First-principles data

Experimentally, Ni (Fm-3m) has a mean surface energy of 2.28 J/m² (crystal-vapor). Calculations on the (301) surface of Ni in Fm3̄m, #225 (unreconstructed (100) vicinal) with DFT-PBEsol (remark: not checked against measurements) yield a surface energy of 2.83 J/m^2. With PBEsol on r2SCAN+rVV10 geometries, we obtain for a substrate-free HfO₂ film 8 cation layers thick, cut parallel to the (1̄01) plane of the monoclinic P21/c crystal (NH₃ uptake: 3 per 35 Å² per face) (remark: not checked against measurements) a surface energy (mean of both faces, relative to the crystal and free NH3 at 0 K) of 0.18 J/m^2 and an energy above the monoclinic bulk (space group P21/c), with NH₃ referenced to the free molecule at 0 K of 49.7 meV per cation. Calculations on a free-standing (112) film of 8 cation layers cut from tetragonal (P42/nmc) ZrO2 (indexed on a 3.6 × 3.6 × 5.2 Å cell, with 2 × (O replaced by 2 F) on each face per 37 Å² cell) with one-shot HSE06 on r2SCAN+rVV10 orbitals and geometries (remark: not checked against measurements; it may have no barrier to the lower form; only metastable) yield a surface energy (mean of both faces, relative to the crystal and free HF and H2O at 0 K) of -0.66 J/m^2 and a total energy referenced to the monoclinic (P21/c) bulk crystal and isolated HF and H₂O at T = 0 K of -92.4 meV per cation. With r2SCAN on r2SCAN+rVV10 geometries, we obtain for a free-standing (001) film of 10 cation layers cut from rutile (P42/mnm) GeO2 (2×2 cell, with 8 H2O taken up on each face per 78 Å² cell) (remark: the same calculation in r2SCAN+rVV10 missed its lab check) a surface energy (mean of both faces, relative to the crystal and free H2O at 0 K) of -0.41 J/m^2 and a total-energy change on adsorption per H₂O added to the pristine slab (negative if stabilizing) of -1.643 eV. Calculations on a t-Hf₀.₅Zr₀.₅O₂ (100) slab in vacuum (P42/nmc, 8 cation layers) (Miller indices referred to a 3.6 × 3.6 × 5.2 Å cell, alternating Hf and Zr planes, 3 NH₃ adsorbed per 37 Å² cell on each surface) with PBEsol on r2SCAN+rVV10 geometries (remark: not checked against measurements) yield a surface energy (mean of both faces, relative to the crystal and free NH3 at 0 K) of 0.22 J/m^2, an energy above the monoclinic bulk (space group P21/c), with NH₃ referenced to the free molecule at 0 K of 170.5 meV per cation and an energy of the parent bulk crystal relative to the bulk monoclinic (P21/c) phase of 106.7 meV per cation. With RPBE on rescaled PBEsol geometries, we obtain for the (430) surface of Ir in Fm-3m (unreconstructed, vicinal to (110)) (remark: not checked against measurements) a surface energy of 2.70 J/m^2. With LDA on r2SCAN+rVV10 geometries, we obtain for a free-standing (001) film of 10 cation layers cut from rutile (P42/mnm) TiO2 (2×2 cell, with 8 HF taken up on each face per 84 Å² cell) (remark: not checked against measurements) a surface energy (mean of both faces, relative to the crystal and free HF at 0 K) of -1.31 J/m^2 and a total-energy change on adsorption per HF added to the pristine slab (negative if stabilizing) of -1.900 eV. In experiments on Pt (Fm-3m), the mean surface energy is 2.28 J/m² (polycrystal). With LDA on rescaled PBEsol geometries, we obtain for the (401) surface of Pt in Fm3̄m, #225 (unreconstructed (100) vicinal) (remark: not checked against measurements) a surface energy of 2.48 J/m^2.